Computed values

| Formula | System | Method | Remark | Result |
|---|---|---|---|---|
| CH3CO adsorbed on Ir(100) | - | optB88-vdW//rev-vdW-DF2 | the same calculation in rev-vdW-DF2 missed its lab check | energy of formation from CH4(g), H2O(g) and H2(g) 1.00 eV |
| interstitial O near the a-HfO2/a-InGaZn4O7 interface | within amorphous InGaZn4O7, 0.5 Å off interface 1, attached to 2 O in charge state q = +2, to 2 Hf and 1 Zn in charge state q = -2, electron chemical potential at the VBM of a-InGaZn4O7, O2 molecules as reference | HSE | one site in one model; includes a wider rearrangement of the stack; the defect moves or rebonds away from this site; not checked against measurements | E^f (q = -2) 4.38 eV |
| SiH adsorbate on the Co/Si-terminated CoSi2(110) facet | - | rev-vdW-DF2 | this method missed its lab check | formation energy w.r.t. SiH4(g) + H2(g) -0.84 eV |
| Cl interstitial in amorphous InGaZnO4 | at a site where it rests at charge -1 as a chloride ion, with Cl bonded to Zn at 2.63 Å, In at 2.69 Å, Zn at 2.81 Å, In at 2.96 Å, Fermi level at the conduction band minimum, against ½Cl2 | HISS | a learned potential made the glass; not checked against measurements; one site in one model | defect formation energy E^f[X^q] for q = -1 -1.09 eV |
| In on Hf's site near the interface of amorphous HfO2 on amorphous InGa3Zn2O8 | 1.4 Å into the amorphous HfO2 from interface 2, at a site bonded to 6 O, Fermi level at the VBM of amorphous InGa3Zn2O8, against tetragonal In and hcp Hf | HSE | one site in one model; a hybrid's energy for a metal is a doubtful reference; not checked against measurements | E^f (q = 0) 7.83 eV; E^f (q = -1) 8.79 eV |
| interstitial H near the a-Al2O3/a-SiO2 interface | depth of 4.7 Å in amorphous SiO2 from interface 1, 1 O neighbor(s) in charge state +1, 1 Si neighbor(s) in charge state -1, E_F = E_VBM of a-Al2O3, referenced to molecular H2 | HISS | one site in one model; includes a wider rearrangement of the stack; not checked against measurements | E^f (q = +1) -3.70 eV |
| V_O near the Al2SiO5/GaN(0001) interface | 5.0 Å into the amorphous Al2SiO5 from interface 1, the Ga face, (0001), of GaN against Al2SiO5, at a site bonded to 2 Al + 1 Si, Fermi level at the VBM of GaN, against O2 molecules | HSE | one site in one model; not checked against measurements | E^f (q = +1) 3.69 eV; E^f (q = 0) 5.67 eV |
| AlH(CH3) adsorbed on Al-terminated θ-CuAl2(001) precovered with 1.1 iPr-amd per nm² | 1.83 nm² cell, iPr-amd: N,N'-diisopropylacetamidinate | optB88-vdW//rev-vdW-DF2 | the same calculation in rev-vdW-DF2 missed its lab check on clean surfaces | E_f relative to Al(s) and CH4(g) -0.09 eV |
| Ta(cyclo[CCHCHCHCH]) adsorbed on Si-terminated TaSi2(10-12) precovered with 11.8 Si per nm² | supercell area of 1.53 nm² | optB88-vdW//rev-vdW-DF2 | the same calculation in rev-vdW-DF2 missed its lab check on clean surfaces | E_form (ref. Ta(s), CH4(g), H2(g)) 3.99 eV; change in E_ads with respect to the pristine surface (positive = less strongly bound) -0.24 eV |
| Ta(NH)I3_ad on N-term. ε-TaN(10-11) | - | RPBE//rev-vdW-DF2 | the same calculation in rev-vdW-DF2 missed its lab check; a pose with a barely broken bond is lower; some starts fell apart, so it may be short-lived | formation energy taking Ta(s), HI(g), NH3(g) and H2(g) as the reference states -4.99 eV |
| Ru(Me-amd) adsorbed on Ru(10-15) precovered with 13.3 O per nm² | 1.35 nm² cell, Me-amd: N,N'-dimethylacetamidinate | RPBE//rev-vdW-DF2 | the same calculation in rev-vdW-DF2 missed its lab check on clean surfaces; the layer rearranges into a higher form than its reference, and a lower one may exist; the search may have missed a lower arrangement of the layer | formation energy taking Ru(s), CH4(g), NH3(g) and H2(g) as the reference states 6.52 eV |
| cyclic CCH(O)CH2CH2CCHCH2CH2 adsorbed on the Rh(100) surface | - | RPBE//rev-vdW-DF2 | the same calculation in rev-vdW-DF2 missed its lab check; some starts fell apart, so it may be short-lived | energy of formation from H2O(g), CH4(g) and H2(g) 10.11 eV |
| interstitial Si near the interface of SiO2 on Si(001) (model 3) | 0.2 Å into the amorphous SiO2 from interface 1, bonded to 2 O + 2 Si at charge +2, bonded to 1 O + 2 Si at charge 0, Fermi level at the VBM of Si, against Si | HISS | one site in one model; not checked against measurements | E^f (q = +2) 2.52 eV; E^f (q = 0) 2.43 eV |
| interstitial O near the interface of SiO2 on Si0.75Ge0.25(001) strained to Si | 0.8 Å into the Si0.75Ge0.25 from interface 2, bonded to 2 Si at charge 0, bonded to 2 Si at charge -2, Fermi level at the VBM of Si0.75Ge0.25, against O2 molecules | HSE | one site in one model; not checked against measurements | E^f (q = 0) -4.04 eV |
| interstitial O near the a-ZrO2/a-Al2O3 interface | in a-ZrO2 2.7 Å from interface 1, nearest neighbours 1 Al + 1 O when q = +2, 3 Al when q = -2, E_F set at the a-ZrO2 valence-band edge, reference O2 molecules | HSE | one site in one model; the defect moves or rebonds away from this site; not checked against measurements | E^f (q = 0) 0.92 eV |
| CHNH2 adsorbed on Al/Ru-terminated RuAl(110) | - | RPBE//rev-vdW-DF2 | the same calculation in rev-vdW-DF2 missed its lab check | energy of formation from CH4(g), NH3(g) and H2(g) 1.49 eV |